| compound | method | cell volume per atom [Å³/atom] |
|---|---|---|
| double antiperovskite Na6OSI2 | r²SCAN | 24.3 |